Simulation summary

Task: estimate the DFT-LDA result for ReSSe in No. 187 (at the lattice parameters of WSSe).
Answer: density of electronic states g(E) within roughly 0.2 eV on either side of the Fermi level 0.900 states/eV per atom and maximum site-projected spin moment 0.000 μB

Task: estimate the DFT (PBEsol) result for InBSb₂ in No. 156.
Answer: density of electronic states g(E) within roughly 0.2 eV on either side of the Fermi level 0.260 states/eV per atom and Fermi velocity averaged over the Fermi surface 4.889 10⁵ m/s

Task: estimate the r2SCAN meta-GGA result for L12 NbRu3 in Pm-3m.
Answer: density of electronic states g(E) within roughly 0.2 eV on either side of the Fermi level 1.059 states/eV per atom, Fermi velocity averaged over the Fermi surface 5.127 10⁵ m/s, G_H 134.3 GPa, aggregate Young's modulus Y (VRH) 348.2 GPa, elastic constant C11 402.1 GPa and elastic constant C12 226.7 GPa

Q: What does DFT (PBE) give for NaCuO₂ (sodium cuprate(III)) in No. 123?
A: The density of electronic states g(E) within roughly 0.2 eV on either side of the Fermi level is 1.016 states/eV per atom, the Fermi velocity averaged over the Fermi surface is 2.415 10⁵ m/s and the total-energy difference E − E_Cmcm is 205.8 meV per atom.